Simulation summary

* Sr2ZnSe2F2 in P-4m2: SevenNet-l3i5 (machine-learned potential) elastic constant C44 27.59 GPa, Poisson's ratio (Hill average) 0.287, longitudinal speed of sound in a polycrystal 4.256 km/s, transverse speed of sound in a polycrystal 2.326 km/s, elastic Debye temperature 278.2 K
* K2CsBr3 in Immm, orthorhombic: GGA-PBEsol mean electron effective mass 0.37 electron masses
* CuIr2Ba in R3m, rhombohedral, -1.2% biaxial strain in the (0001) plane: r²SCAN lattice constant a 4.307 Å, lattice constant c 16.64 Å, density 10.90 g/cm³, mean distance to the nearest neighbour 2.650 Å, shortest distance from Ir to its first shell of neighbours 2.492 Å, longest distance from Ir to its first shell of neighbours 2.569 Å
* Al2GaN2P in Cm, monoclinic: PET-MAD-S 1.6 (machine-learned potential) volume 13.4 Å³ per atom